Crystal	Symmetry	System	Method	Remark	Result
Fe<sub>4</sub>MnV	P-6m2	(0001) in-plane biaxial strain of +3%, no out-of-plane cell relaxation	WC	doubtful	maximum site-projected spin moment 3.263 μ_B
ZnMnSeS	P3m1	-1.6% biaxial strain in the (0001) plane	GGA-PBE	-	maximum site-projected spin moment 4.248 μ_B; strain energy per atom 4.036 meV atom⁻¹; mean in-plane stress σ<sub>∥</sub> (positive = tensile) -1.615 GPa
CrN<sub>2</sub>Zr	P-3m1	-	HSE	not the ground state	maximum site-projected spin moment 2.372 μ_B
ordered Ba<sub>0.5</sub>Sr<sub>0.5</sub>V<sub>2</sub>O<sub>4</sub>	P2<sub>1</sub>	-	PBE+U	-	maximum site-projected spin moment 1.920 μ_B